First-principles data

| formula | symmetry | system | theory | result |
|---|---|---|---|---|
| Ti-Nb-Fe compound Ti₂NbFe | P4/mmm, #123 | - | r²SCAN | PDOS(EF) of titanium 3d orbitals per eV per atom of Ti 0.68; PDOS(EF) of niobium 4d orbitals per eV per atom of Nb 0.64; PDOS(EF) of iron 3d orbitals per eV per atom of Fe 0.43 |
| zinc indium gallium germanide (ZnIn₃Ga₃Ge₂) | P6̄2m, #189 | - | r²SCAN | N(EF) 0.39 per eV per atom |
| BiTa₃(PO₄)₆ | R3, #146 | - | r²SCAN | in-plane electron effective mass m*ab 5.8 mₑ; electron effective mass along c 9.0 mₑ |
| Nb-V-Ga compound NbVGa₂ | P4/mmm, #123 | - | r²SCAN | ⟨q_Bader⟩(Nb) 0.48 e; ⟨q_Bader⟩(V) 0.69 e; ⟨q_Bader⟩(Ga) -0.59 e |
| dysprosium platinum phosphide (DyPtP) | P6̄m2, #187 | - | r²SCAN | interband part of Im ε(ω) at a photon energy of 0.5 eV 15; interband part of Im ε(ω) at a photon energy of 0.75 eV 21; interband part of Im ε(ω) at a photon energy of 1 eV 12; interband part of Im ε(ω) at a photon energy of 1.25 eV 5.4; interband part of Im ε(ω) at a photon energy of 1.5 eV 13; interband part of Im ε(ω) at a photon energy of 2 eV 13 |
| barium thorium telluride (BaThTe₄) | C2/m, #12 | - | r2SCAN+rVV10 | mean Bader atomic volume of barium 28.0 Å^3; mean Bader atomic volume of thorium 23.4 Å^3; mean Bader atomic volume of tellurium 40.1 Å^3 |
| manganese rhodium selenide (MnRhSe₄) | P2/m, #10 | - | r2SCAN+rVV10 | 3d-projected electron count per Mn site in the occupied bands 5.3; Mn 3d-band center vs. EF (occupied states) -3.33 eV; 4d-projected electron count per Rh site in the occupied bands 7.9; Rh 4d-band center vs. EF (occupied states) -2.66 eV; 4p-projected electron count per Se site in the occupied bands 4.3; Se 4p-band center vs. EF (occupied states) -3.22 eV |
| Ba2CoIrGa6 | R-3m | - | r²SCAN | ΔHf -0.48 eV/atom |
| lanthanum magnesium antimonide (La₂MgSb₄) | P4̄m2, #115 | - | r2SCAN+rVV10 | density of states at the Fermi level with spin-orbit coupling 0.21 per eV per atom |
| Th2ZrB6C3 | P6/mmm | - | r²SCAN | position of the reflectivity dip 460 nm; reflectance at the local minimum of the reflection spectrum 35 % |
| Ba₂Sn₂Sb₂P | C2/m, #12 | - | r2SCAN+rVV10 | rigidity modulus 15.9 GPa; Young's modulus E 41.7 GPa; Poisson's ratio ν 0.31; mass density 5.67 g cm⁻³; incompressibility K 36.3 GPa; universal anisotropic index 1.7 |
| MgNiTiO(PO4)2 | Pnma | - | r2SCAN+U | effective density of states in the valence band at 300 K 2.8e+20 cm⁻³; splitting between the top valence band and the next same-spin band 0.00 eV; energy separation between the spin-up and spin-down valence-band maxima 0.20 eV |
| rubidium copper vanadium telluride (Rb₂Cu₂VTe₄) | C222, #21 | - | r2SCAN+rVV10 | μ_V 1.43 Bohr magnetons; μ_Te -0.06 Bohr magnetons |
| rubidium mercury zirconium chloride (Rb₂HgZrCl₆) | R3̄, #148 | - | r2SCAN+rVV10 | splitting of the top two valence bands 1.56 eV |
| cesium rubidium magnesium fluoride (Cs₂RbMgF₅) | Immm, #71 | - | HSE06 | computed bandgap 7.66 eV |
| rhodium aluminum silicide (Rh₄AlSi₃) | R3, #146 | - | r²SCAN | reflectance at a wavelength of 450 nm 47 %; reflectance at a wavelength of 550 nm 42 %; reflectance at a wavelength of 633 nm 40 %; reflectance at a wavelength of 650 nm 40 % |
| lanthanum phosphide (LaP₅) | P2₁/m, #11 | - | r²SCAN | B/G 1.52; longitudinal speed of sound 4.47 km s⁻¹; shear wave velocity 2.65 km s⁻¹; average sound velocity 2.93 km s⁻¹; Debye temperature θD 312 K; minimum lattice thermal conductivity 0.69 W/m·K |
| yttrium tin silicide (YSnSi) | Cmcm, #63 | recoil-free γ-ray resonance absorption by tin-119 | r²SCAN | Sn isomer shift relative to CaSnO₃ or SnO₂ 2.08 mm/s; Sn quadrupole splitting 1.49 mm/s; Sn-site Vzz -17.8 ×10²¹ V/m²; quadrupole asymmetry parameter for tin 0.27 |
| Ca₃(PO₄)₂ | Amm2, #38 | - | r²SCAN | splitting of the top two valence bands 0.16 eV |
| Lu4Rh7Ge6 | Im-3m | - | r²SCAN | interband part of Im ε(ω) at a photon energy of 0.5 eV 43; interband part of Im ε(ω) at a photon energy of 0.75 eV 28; interband part of Im ε(ω) at a photon energy of 1 eV 18; interband part of Im ε(ω) at a photon energy of 1.25 eV 16; interband part of Im ε(ω) at a photon energy of 1.5 eV 20; interband part of Im ε(ω) at a photon energy of 2 eV 29 |
| Nb-W-Fe compound Nb₁₄WFe | P4/mmm, #123 | - | r²SCAN | mean Bader atomic volume of niobium 17.3 Å^3; mean Bader atomic volume of tungsten 21.0 Å^3; mean Bader atomic volume of iron 16.4 Å^3 |
| C₂H₄Ba₂F₂O₆S₂ | P2₁/c, #14 | - | r2SCAN+rVV10 | mean Bader atomic volume of barium 23.5 Å^3; mean Bader atomic volume of hydrogen 5.8 Å^3; mean Bader atomic volume of carbon 8.9 Å^3; mean Bader atomic volume of oxygen 16.2 Å^3; mean Bader atomic volume of sulfur 5.0 Å^3; mean Bader atomic volume of fluorine 14.5 Å^3 |
| Zr₃AlC₂ MAX phase | - | - | r²SCAN | interband part of Im ε(ω) at a photon energy of 0.5 eV 38; interband part of Im ε(ω) at a photon energy of 0.75 eV 30; interband part of Im ε(ω) at a photon energy of 1 eV 21; interband part of Im ε(ω) at a photon energy of 1.25 eV 18; interband part of Im ε(ω) at a photon energy of 1.5 eV 17; interband part of Im ε(ω) at a photon energy of 2 eV 15 |
| Ca-Ru-Ga compound Ca₂RuGa₆ | P3̄m1, #164 | - | r²SCAN | ΔHf -0.44 eV/atom |